Calculated properties

Compound & Space group & Theory & Energy of mixing from HfO2 and ZrO2 in the P42/nmc structure [meV/atom] \\
\hline
ordered Hf0.25Zr0.75O2 & I-42m, tetragonal & PBEsol & 0.315 \\
ordered Hf0.75Zr0.25O2 & I-42m, tetragonal & PBEsol & 0.075 \\